Calculated properties

formula	symmetry	system	theory	result
Pb4S3Se	Cmmm	-1.5% biaxial strain in the (001) plane	PBE	strain energy 3.914 meV per atom; average in-plane stress (σxx + σyy)/2 (tensile > 0) -1.534 GPa
HfO₂	P4₂/nmc	uniaxial strain ∥ [001]: +1%	PET-OMat-S (machine-learned potential)	strain energy 0.915 meV per atom; σ (uniaxial, tension positive) 2.531 GPa
ordered Hf₀.₅Zr₀.₅C	R3̄m	biaxially strained by +2% in the (0001) plane, cell otherwise fixed	PET-MAD-S 1.6 (machine-learned potential)	strain energy 16.11 meV per atom; average in-plane stress (σxx + σyy)/2 (tensile > 0) 9.737 GPa
A15 V₃Ge	Pm3̄n	under uniaxial strain of +3% in the [111] direction, other dimensions fixed	PET-OMAD-S (machine-learned potential)	strain energy 8.972 meV per atom; σ (uniaxial, tension positive) 7.214 GPa